Simulation summary

DD-r2SCAN predicts that a missing oxygen atom adjacent to substitutional fluorine on the oxygen site in bixbyite Sc2O3 (most stable configuration of each charge state) (remark: its two charges lie on unlike sites or axes; not checked against measurements) has a (+/0) thermodynamic transition level above the valence band edge of 5.63 eV, a dε(+1/0)/dP, referenced to the VBM of 9 meV/GPa and a shift per unit pressure of the (+1/0) trap depth measured from the conduction band edge, EC − ET of -1 meV/GPa.

r2SCAN+rVV10 gives AlHMe2 adsorbed on Si0.5Ge0.5(100)-(2×1), with one H on each dimer atom (coverage 0.82 per nm², intact) (remark: one random arrangement of the alloy) a net atoms-in-molecules (Bader) charge on the adsorbate of 0.03 e and a vacuum level shift upon adsorption of 0.04 eV.

RPBE//r2SCAN+rVV10 predicts that the reaction O-H* + SiH3(NSi2H6) → O-SiH2(NSi2H6)* + H2 (first ligand exchange) on a-SiO2 surface, OH coverage 4.1 nm⁻² (surface cell area 1.45 nm²) (remark: r2SCAN+rVV10 missed its lab check on barriers; one patch of a glass that a learned potential made) has an activation barrier from the adsorbed state of 1.03 eV, a transition-state energy relative to the separated reactants of 1.60 eV, a backward barrier from the adsorbed products of 2.27 eV and an overall kinetic barrier for reaction and desorption (largest cumulative climb between any state and a later one) of 1.60 eV.

rev-vdW-DF2 predicts that F in place of one Nb atom 2.2 Å below the Nb(110) surface (F relaxes off the site) has a height h of F above the top atoms of the bare surface of -3.17 Å, a deviation of the fluorine atom from the regular lattice position of 1.25 Å, a d_min(F–Nb) of 2.24 Å, a partial charge on F from Bader analysis of -0.83 e and a maximum host-atom displacement of 0.22 Å.

rev-vdW-DF2 gives a stack of α-In2Se3 (fourfold side down), α-In2Se3 (fourfold side down) and α-In2Se3 (fourfold side up) (bottom to top) in AbBcA BcCaB CbAaC stacking (site letters run upward through the stack, cations lowercase and anions uppercase) (remark: not checked against measurements; rough, as the gap is nearly or fully closed) an interlayer binding energy Eb per interface of 17.40 meV Å⁻², a potential step (top vacuum minus bottom vacuum) of -653.6 mV and an out-of-plane 2D polarization (positive upward) of -5.787 pC/m.

r2SCAN+rVV10 gives a ferroelectric Pca2_1 Hf0.5Zr0.5O2(001) film sandwiched between Rh(111) electrodes under short-circuit conditions (8 cation planes in the ordered alloy film, lattice mismatch taken up by straining the fcc rhodium, sharp-interface monodomain model, polarization relative to the cubic fluorite parent) (remark: not checked against measurements; the electrode is strained by up to 5.4%) an out-of-plane polarization at the film center normalized to the bulk value of 108 %.

scalar-relativistic r2SCAN predicts that a pair of neutral V and In atoms in vacuum (energetically lowest electronic state obtained) has an ε_HOMO(R = 0.6 Å) of -3.88 eV, an ε_HOMO(R = 0.7 Å) of -3.76 eV, an ε_HOMO(R = 0.8 Å) of -3.03 eV, an ε_HOMO(R = 0.9 Å) of -2.94 eV, an ε_HOMO(R = 1 Å) of -3.02 eV and an ε_HOMO(R = 1.1 Å) of -4.25 eV.

harmonic transition-state theory on rev-vdW-DF2 gives the reaction SiH2Br* → SiH2* + Br* on Si-terminated ZrSi2(021) (axes c < a < b) (remark: this method missed its lab check on barriers) a log10(kf/s⁻¹) at 200 °C of 9.1, a log10(kf/s⁻¹) at 300 °C of 9.8, a log10(kf/s⁻¹) at 400 °C of 10.2 and a lg(k_rev/s⁻¹) at 300 °C, site-normalised, unit coverages of 3.7.